First-principles data

MnS (space group Cmc21) (+4.5% shear strain between [100] and [010]) was studied in GGA-PBEsol, where its average nearest-neighbor distance equals 2.316 Å, its minimum distance from S to its nearest neighbors equals 2.316 Å and its distance from sulfur to the furthest atom in its first coordination sphere equals 2.337 Å. Within GGA-PBEsol, ferroelectric LN (space group R3c, rhombohedral) (-1.6% [0001] uniaxial strain) is found to have an energy difference ΔE with respect to the unstrained lattice of 1.779 meV/atom and a uniaxial stress (tension positive) of -3.204 GPa. ordered Ta0.5Nb0.5C (space group P-6, hexagonal) was studied in GGA-PBEsol, where its average volume per atom equals 11.9 Å³ per atom. IrRh2Al (space group P4/mmm, tetragonal) (with the lattice vectors of IrCo2Al) was studied in LDA, where its DOS within ~0.2 eV of E_F equals 0.982 states/eV per atom and its mean Fermi speed equals 3.715 10⁵ m/s.